Calculated properties

formula; symmetry; method; remark; net magnetization [μB per atom]
tetragonal Au3Cu4Pt13Ni7Co; P4mm, No. 99; DFT-r2SCAN; the magnetic order is undecided; 0.47